Computed values

| Formula | Space group | Method | Result |
|---|---|---|---|
| Zr3Ge2Sn | P3m1 | HSE06 | density of states within about 0.4 eV of the Fermi level 0.498 states/eV per atom |
| Ba₃P₂Se₈ | #166 | r²SCAN+D3(BJ)-ATM | computed smallest direct gap 0.877 eV |
| Ca₂MgS₃ | #71 | PBEsol | lowest optical phonon at the zone centre (negative if imaginary) 108.2 cm⁻¹ |
| C₃Ge₂Zr | #44 | r2SCAN | lowest optical phonon at the zone centre (negative if imaginary) 134.5 cm⁻¹; mean lattice thermal conductivity at 300 K 51.28 W/(m K); mean lattice thermal conductivity at 300 K with a single isotope of each element 71.06 W/(m K) |